AsFe₂ [P6̄2m]; PBE; largest atom-resolved magnetic moment 2.34 μB; spontaneous magnetization 0.96 T; absolute spin polarisation at the Fermi level 80 %; ferromagnetic stabilization energy relative to the lowest competing magnetic order 47.5 meV per magnetic atom [lab value: AsFe2 (P4/nmm): ordered moment 1.28 μB (for Fe, 290 K, Fe I site)]
F₆Mn₂V [R3]; r2SCAN+U; largest atom-resolved magnetic moment 4.23 μB; spontaneous magnetization 0.65 T; ferromagnetic stabilization energy relative to the lowest competing magnetic order -16 meV per magnetic atom